Computed values

- AgC2N3 (P3121), (11-20) surface, ending in AgC2N4 (out of Ag3C2N4) over 2 C, 2 N, Ag3C2N4 and 2 C, from the bulk band edges: HSE electron affinity 2.99 eV
- Cu<sub>2</sub>Al<sub>2</sub>TeS<sub>3</sub> (No. 5), (0 0 1) surface plane, outermost layer Cu, subsurface Te, from the bulk band edges: r²SCAN electron affinity 3.53 eV